First-principles data

r²SCAN+rVV10 predicts that rutile TiO2 with 2 Sn for Ti in 8 formula units (one quasi-random cell, stress-free, space group P1) (remark: not checked against measurements) has an effective coordination number (ECN) of tin of 6, a largest Sn displacement magnitude u_max from ideal positions of 0.02 Å and a largest O displacement magnitude u_max from ideal positions of 0.11 Å.
optB88-vdW//r²SCAN+rVV10 gives the reaction NH2* + PhCOOH → C7H5O2* + NH3 (PhCOOH = benzoic acid) on amorphous Si₃N₄ with surface densities of 4.3 NH₂ and 4.3 NH per nm² (1.16 nm² supercell) (remark: r2SCAN+rVV10 missed its lab check on barriers; its edge-sharing tetrahedra may be unusually reactive; one patch of a glass that a learned potential made; the slab has a lower form) an activation barrier from the adsorbed state of 0.86 eV and an ETS − E(separated reactants) of -0.41 eV.
r²SCAN with HSE06 band edges gives Li_Al in α-aluminium oxide in No. 167 (optimal growth conditions for doping, Li at -3.39 eV and Al at -6.62 eV on a chemical-potential scale where the pure elements are 0) (remark: not checked against measurements) a formation energy at the VBM for charge state -2 of 7.78 eV and an energy of defect formation with the Fermi level at the gap centre of -0.33 eV.
PBEsol gives P21/c ZrO₂ (polar-phase (101) in-plane lattice, ε∥ = -3%, this phase in its lowest-energy epitaxial orientation) (remark: not checked against measurements; the monoclinic phase is strongly distorted) a mean static dielectric constant at fixed strain of 25.0, a static permittivity normal to the film (at fixed strain, with its long axis at about 45° to the film's normal, its twofold axis in the film's plane and the normal within its acute angle) of 22.7, a one third of the trace of the optical dielectric tensor of 5.31, a smallest principal value of εr^S (static) of 18.4, a second-largest principal static permittivity at constant strain of 22.7 and a greatest principal value of the static relative permittivity tensor at zero strain change of 33.8.